First-principles data

| Crystal | Case | Method | Remark | Result |
|---|---|---|---|---|
| a-O-Ta (28.6 at.% Ta, balance O) | N interstitial, mean over sites | hybrid DFT (HSE06) | this method failed its lab check; a learned potential made the glass; often metastable | transition level above valence band (-1/-2) 3.35 eV; transition level below conduction band (-1/-2) 1.53 eV |
| a-O-Hf (33.3 at.% Hf, balance O) | Co interstitial, mean over sites | hybrid DFT (HSE06) | this method failed its lab check; a learned potential made the glass | transition level above valence band (+1/0) 4.55 eV; transition level below conduction band (+1/0) 1.10 eV |
| a-O-In-Ga-Zn (14.3 at.% In, 14.3 at.% Ga and 14.3 at.% Zn, balance O) | Ag substituting for In, mean over sites | hybrid DFT (HSE06) | this method failed its lab check; a learned potential made the glass | transition level above valence band (+1/0) 0.67 eV; transition level below conduction band (+1/0) 2.02 eV; transition level above valence band (0/-1) 1.53 eV; transition level below conduction band (0/-1) 1.16 eV; transition level above valence band (-1/-2) 2.03 eV; transition level below conduction band (-1/-2) 0.66 eV |
| a-Si-N-O (40 at.% N and 20 at.% O, balance Si) | Zr substituting for Si, mean over sites | DFT (r2SCAN) | the same calculation in HSE06 failed its lab check in oxides; a learned potential made the glass | transition level above valence band (+1/0) -0.01 eV; transition level above valence band (0/-1) 2.97 eV |
| a-O-Ti (33.3 at.% Ti, balance O) | Fe interstitial, mean over sites | hybrid DFT (HSE06) | this method failed its lab check; a learned potential made the glass | transition level above valence band (+4/+3) 0.95 eV; transition level below conduction band (+4/+3) 3.29 eV; transition level above valence band (+3/+2) 2.39 eV; transition level below conduction band (+3/+2) 1.85 eV |
| a-O-Zr-Al (18.2 at.% Zr and 18.2 at.% Al, balance O) | Cu interstitial, mean over sites | DFT (r2SCAN) | the same calculation in HSE06 failed its lab check; a learned potential made the glass | transition level above valence band (+3/+2) 0.15 eV; transition level above valence band (+2/+1) 1.37 eV; transition level above valence band (+1/0) 3.69 eV; transition level above valence band (0/-1) 3.24 eV; transition level above valence band (+1/-1) 3.46 eV |
| a-O-Zr (33.3 at.% Zr, balance O) | K interstitial, mean over sites | DFT (r2SCAN) | the same calculation in HSE06 failed its lab check; a learned potential made the glass | transition level above valence band (+1/0) 3.58 eV |
| a-SiN (atomic ratio Si:N = 42.9:57.1) | Sb substituting for Si, mean over sites | DFT (r2SCAN) | the same calculation in HSE06 failed its lab check in oxides; a learned potential made the glass | transition level above valence band (+1/0) 0.92 eV; transition level above valence band (0/-1) 0.95 eV; transition level above valence band (+1/-1) 0.94 eV |
| a-O-Nb (28.6 at.% Nb, balance O) | Sc substituting for Nb, mean over sites | DFT (r2SCAN) | the same calculation in HSE06 failed its lab check; a learned potential made the glass | transition level above valence band (0/-1) 1.47 eV; transition level above valence band (-1/-2) 0.48 eV; transition level above valence band (0/-2) 0.98 eV |
| a-O-Hf-Si (16.7 at.% Hf and 16.7 at.% Si, balance O) | S substituting for O, mean over sites | hybrid DFT (HSE06) | this method failed its lab check; a learned potential made the glass | transition level above valence band (+2/0) 1.91 eV; transition level below conduction band (+2/0) 4.03 eV |
| a-O-Al (40 at.% Al, balance O) | K interstitial, mean over sites | DFT (r2SCAN) | the same calculation in HSE06 failed its lab check; a learned potential made the glass | transition level above valence band (+1/0) 4.36 eV |
| amorphous ZnSnO3 | holes trapped by the film itself, mean over sites | DFT (r2SCAN) | the same calculation in HSE06 failed its lab check; a learned potential made the glass | transition level above valence band (+2/+1) -0.08 eV; transition level above valence band (+1/0) -0.02 eV; transition level above valence band (+2/0) -0.05 eV |